DFT results

At the PBEsol+SOC level, MnCo2Al (Fm-3m) (+2.4% biaxial strain in the (111) plane) shows a density of states within about 0.2 eV of the Fermi level of 0.607 states/eV per atom, a largest spin moment on one atom of 2.707 μB and a largest orbital moment on one atom, in size of 0.016 μB. At the MVS level, KSrSb (P4/nmm) (on the lattice of KCaSb) shows an onset of strong absorption (10 per μm) of 2.790 eV, a reflectance at 589 nm of 21.53 %, a refractive index at 589 nm of 2.730, an extinction coefficient at 589 nm of 0.041, a refractive index at 193 nm of 1.040 and an extinction coefficient at 193 nm of 1.236. At the r²SCAN+rVV10 level, NaNCO (R3m) (at 2.5 GPa) shows a hole mass (harmonic mean over directions) of 2.033 m_e. Measurements on unstrained C (diamond, Fd-3m) find a band gap of 5.33 eV (298 K). At the HSEsol level, C (Fd-3m) (+3% biaxial strain in the (110) plane) shows a computed band gap of 4.9 eV. Measurements on GaN (wurtzite, P63mc) find a density of 6.1 g/cm³ (300 K). According to r2SCAN, GaN (P63/mmc) has a density of 7.211 g/cm³, a mean distance to the nearest neighbour of 2.129 Å, a lattice constant a of 2.972 Å, a lattice constant c of 5.040 Å and a shortest distance from Ga to another atom of 2.129 Å. At the HSE06 level, GeSi5 (No. 119) (-1% uniaxial strain along [110]) shows a computed smallest direct gap of 1.185 eV. According to r2SCAN, NiCoYLaSe6 (No. 146) has a density of states within about 0.4 eV of the Fermi level of 0.493 states/eV per atom, a highest zone-centre vibration of the computed cell of 212.9 cm⁻¹ and an energy of mixing from La2CoNiSe6 and Y2CoNiSe6 in the R-3 structure of 8.856 meV/atom. According to rev-vdW-DF2, Si3GeC6 (No. 8) has a computed band gap of 0.9 eV. According to PBEsol, AuBa2N (No. 166) has a computed band gap of 0.5 eV. At the OFR2 level, CuY2Mg (No. 123) shows a volume of 24 Å³/atom. At the PBEsol level, CsY2TlTe4 (P-6m2) shows a bulk modulus of 32 GPa. At the PET-OMAD-S (machine-learned potential) level, magnesium metaphosphate (No. 162) shows a lowest optical phonon at the zone centre (negative if imaginary) of 284.6 cm⁻¹, a mean lattice thermal conductivity at 300 K of 30.22 W/(m K), a lattice thermal conductivity across the c axis at 300 K of 39.40 W/(m K), a lattice thermal conductivity along the c axis at 300 K of 11.86 W/(m K) and a mean lattice thermal conductivity at 300 K with a single isotope of each element of 30.79 W/(m K). According to PBEsol+U, Zn2GeSiP4 (No. 82) has an electron effective mass of 0.45 m_e. At the SOGGA level, Zr2Ti2N3 (No. 12) (on the lattice of Ti2V2N3) shows a density of states within about 0.2 eV of the Fermi level of 0.341 states/eV per atom. According to mBEEF, ZnBa2F6 (No. 164) has a volume of 15 Å³/atom. At the PET-OMAD-S (machine-learned potential) level, Y4Cu4O4SSe3 (P4mm) (remark: without LO-TO splitting) shows a highest zone-center phonon of 589 cm-1. According to PBEsol, Tl2Na2Se5S (No. 8) has an electron effective mass of 0.27 m_e. At the SevenNet-0 (machine-learned potential) level, Ge5Si2C (P3m1) (+0.75% uniaxial strain along [11-20]) shows a volume of 19 Å³/atom. According to PBEsol, Zn2Cu2LaB (No. 123) has a density of states within about 0.2 eV of the Fermi level of 0.572 states/eV per atom, a shear modulus (Hill average) of 42.94 GPa, a Young's modulus (Hill average) of 113.7 GPa, an elastic constant C11 of 212.2 GPa, an elastic constant C12 of 59.90 GPa and an elastic constant C13 of 64.15 GPa. At the PET-OMAD-S (machine-learned potential) level, HgCd3SeTe3 (No. 160) (remark: without LO-TO splitting) shows a highest zone-center phonon of 167 cm-1. According to GW (G0W0@HSE06), MgCs2Br4 (No. 139) has a computed band gap of 6.5 eV. According to SevenNet-l3i5 (machine-learned potential), Sc2GeSe (No. 166) has a volume of 21 Å³/atom. According to SOGGA, CsCaH2F (P4/mmm) has a static dielectric constant of 9. At the mBEEF level, InNi2PdCo (No. 156) shows a density of states within about 0.2 eV of the Fermi level of 0.738 states/eV per atom, a spin polarisation near the Fermi level of -53.49 % and a largest spin moment on one atom of 2.038 μB. At the rVV10 level, TiS2 (R3m) shows a density of states within about 0.2 eV of the Fermi level of 0.736 states/eV per atom and a mean Fermi velocity of 1.233 10⁵ m/s. According to AM05, Sc6As2PS3 (C2/m) (remark: doubtful: it includes the strain energy of another functional's geometry) has an energy of mixing from Sc2AsS and Sc2PS in the R-3m structure of 1.668 meV/atom. At the r²SCAN+rVV10 level, SnCdTe2 (P3m1) (+3% biaxial strain in the (0001) plane, other dimensions held) shows a lowest optical phonon at the zone centre (negative if imaginary) of 15.65 cm⁻¹. According to PET-OMAD-S (machine-learned potential), AlIn2NAs2 (No. 119) has a shear modulus (Hill average) of 36.21 GPa, a Young's modulus (Hill average) of 93.96 GPa, an elastic constant C11 of 140.3 GPa, an elastic constant C12 of 35.52 GPa, an elastic constant C13 of 59.55 GPa and an elastic constant C33 of 106.3 GPa. At the HSE06 level, Al4PAs3 (No. 25) shows an electron effective mass of 0.30 m_e. According to PBEsol, Ba3Si5 (P-62m) has a lowest optical phonon at the zone centre (negative if imaginary) of 88.09 cm⁻¹, a resistivity from phonons at 300 K (in the basal plane) of 120.5 μΩ cm, a resistivity from phonons at 300 K (along c) of 162.7 μΩ cm and an electrons' mean free path at 300 K of 3.347 nm. According to SCAN+rVV10, CuNiY2 (No. 38) has a computed band gap of 0.0 eV. At the MACE-MPA-0 (machine-learned potential) level, Al6Si5 (No. 167) shows an elastic constant C44 of 19.46 GPa, a Poisson's ratio (Hill average) of 0.371, a longitudinal speed of sound in a polycrystal of 6.558 km/s, a transverse speed of sound in a polycrystal of 2.967 km/s and an elastic Debye temperature of 371.3 K.